formula; symmetry; case; theory; remark; result
Te2As2Se; -; neutral As-on-Se antisite in a sheet, 60-atom cell, from the pure elements; PBEsol; -; defect formation energy 1.14 eV
HfZr₃Co₄Zn₄; Cm, #8; -; PET-OMat-S (machine-learned potential); -; mean atomic volume 15.4 Å^3/atom
pyrite-type GeN2; Pa-3; P substituting for N, 1 in 16; SCAN; doubtful: it includes the strain energy of another functional's geometry; energy of substitution 2.29 eV
SrCaTi2O6; Pmc21; P substituting for O (site 4 of 4), 1 in 24; r2SCAN+D3(BJ); -; "calculated max. energy gap near E_F 0.860 eV; calculated HOMO-LUMO gap 0.860 eV"